Formula	Symmetry	Case	Method	Remark	Result
intermetallic TaPd$_{7}$	Fm-3m, No. 225	-	PBEsol+DMFT	-	calculated bandgap 0.00 eV
Ge1 Ni3 Pd2 Si3	Amm2, No. 38	-	DFT-PBEsol	-	V/N 12.8 Å³/atom
VFeAs2	Pmc21	spins parallel	DFT-HSE06	-	total magnetic moment per atom 0.21 μB per atom
Cl3 Co1 Fe1 I1	P1, No. 1	-	DFT-PBEsol	-	calculated bandgap 0.00 eV
intermetallic Zr$_{2}$PtCo	P2$_{1}$/m, No. 11	-	MACE-MPA-0 (machine-learned potential)	-	V/N 17.9 Å³/atom
Cu3 Ge2 O6 Zn1	P4mm, No. 99	-	r2SCAN+rVV10	-	D$_{calc}$ 5.246 g cm⁻³; mean NN distance 1.950 Å; unit-cell parameter a 3.767 Å; lattice parameter c 11.09 Å; average nearest-neighbor distance at the 4-coordinate Cu site 1.914 Å
PbHg3S2Se2	Pmm2	Amm2 order	DFT-r2SCAN	-	electron band mass 0.47 m0
intermetallic MgRu$_{4}$Ga$_{3}$	R-3m, No. 166	-	OFR2	doubtful: it includes the strain energy of another functional's geometry	E$_{f}$ -0.19 eV per atom
Ca1 Cd1 H1 P1	R-3m, No. 166	cell parameters taken from CaZnPH	DFT-HSE06	-	calculated minimum direct energy gap 2.826 eV
BeCdHgSe$_{3}$ (beryllium cadmium mercury selenide)	P3m1, No. 156	biaxially strained by +0.5% in the (0001) plane	ωB97X	-	calculated minimum direct energy gap 5.604 eV
TiIrCuIn	F-43m	-	optPBE-vdW	-	V/N 16.0 Å³/atom
intermetallic TaMoFe$_{4}$	P-3m1, No. 164	biaxially strained by +1.2% in the (0001) plane	EAM (force field)	-	V/N 13.3 Å³/atom